Q: What does revTPSS give for CdSiP$_2$ [#122]?
A: The G (polycrystalline average) is 36.8 GPa, the effective isotropic Young modulus Y is 95.4 GPa, the Poisson's ratio (polycrystalline average) is 0.298, the C$_{11}$ is 118 GPa, the C$_{12}$ is 57.1 GPa and the C$_{13}$ is 65.0 GPa.

Q: What does HSE06 give for rock-salt EuSe?
A: The spin contribution to the Eu magnetic moment is 6.92 μB.
In experiments on EuSe (Fm-3m), the ordered moment is 6.96 μB (NaCl type, for Eu, extrapolated to 0 K).